Computed values

hybrid DFT (HSE06) run on Zr5Al (space group Cmmm, orthorhombic) finished: average volume per atom = 21.8 Å^3/atom
BLYP run on HfPt2 (space group I4/mmm, tetragonal) finished: E_form = -1.12 eV per atom
LAK run on Ti2Sn2PtS10 (space group P-3m1, trigonal) (remark: doubtful: it includes the strain energy of another functional's geometry) finished: E_form = -0.88 eV per atom
DFT (PBEsol) run on Ti6Nb2VZn3 (space group Cmmm, orthorhombic) finished: mean density of states in a window of roughly ±0.4 eV centred on E_F = 1.258 states/eV per atom
r2SCAN+D3(BJ) run on F (fluorine) (space group R-3m, rhombohedral) finished: lowest q = 0 optical phonon frequency ν_opt (minus sign if imaginary) = 17.20 cm^-1
r2SCAN+D3(BJ)-ATM run on SrPtSeO6 (space group P312, trigonal) finished: average volume per atom = 13.2 Å^3/atom
DFT (r2SCAN) run on Ta2TiNi6Al3 (space group Immm, orthorhombic) finished: mass per unit volume = 9.043 g/cm^3, nearest-neighbor distance averaged over all atoms = 2.553 Å, unit cell dimension a = 4.183 Å, b-axis lattice constant = 5.892 Å, c lattice constant = 12.56 Å, average distance d_avg from Ti to the 8 nearest atoms = 2.559 Å
hybrid DFT (HSE06) run on Ge3TiO8 (space group Pmmm, orthorhombic), using the Ge3SiO8 cell parameters finished: computed minimum direct band gap = 3.315 eV